compound & symmetry & case & functional & remark & result \\
\hline
calcium phosphide (CaP$_{2}$) & P2$_{1}$/m & - & PET-OMAD-S (machine-learned potential) & - & formation enthalpy -0.8 eV per atom \\
Ta3Nb2Bi & Cmmm & - & LDA & doubtful: it includes the strain energy of another functional's geometry & energy of mixing ΔE$_{mix}$ (reference states: Nb$_{5}$Bi and Ta$_{5}$Bi, both in space group Cmmm) 10.69 meV/atom \\
MnZrF6 & R-3 & - & TASK & doubtful & CBM effective mass 2.86 m₀ \\
InLi$_2$RbBr$_4$Cl$_2$ & No. 2 & - & r2SCAN & - & Γ-point frequency of the computational cell's topmost phonon branch 291.9 cm⁻¹; energy of mixing ΔE$_{mix}$ (reference states: RbLi$_{2}$InCl$_{6}$ and RbLi$_{2}$InBr$_{6}$, both in space group R$\bar{3}$) -0.337 meV/atom \\
sodium lithium indium iodide (Na$_{2}$LiInI$_{4}$) & I4/mmm & - & PET-OMat-S (machine-learned potential) & - & G$_{H}$ 7.67 GPa; aggregate Young's modulus Y (VRH) 19.54 GPa; single-crystal elastic constant C11 28.38 GPa; single-crystal elastic constant C12 4.62 GPa; single-crystal elastic constant C13 7.47 GPa; single-crystal elastic constant C33 35.45 GPa \\
scandium carbide (Sc$_{3}$C) & P6$_{3}$/mcm & - & SevenNet-0 (machine-learned potential) & - & frequency of the lowest Γ-point optical mode (negative values denote imaginary frequencies) -600.6 cm⁻¹ \\
InFeB2O6 & R-3 & +2% uniaxial strain along [11-20] & r2SCAN & not the ground state; without LO-TO splitting & highest Γ-point phonon frequency 1223 cm⁻¹ \\
ordered Hf$_{0.5}$Ti$_{0.5}$GeO$_{4}$ & I$\bar{4}$ & at 4 GPa & HSE06+BSE & - & binding energy of the lowest Q = 0 exciton 0.632 eV; energy of the lowest optically active exciton 3.756 eV; BSE refractive index at 589 nm 2.307 \\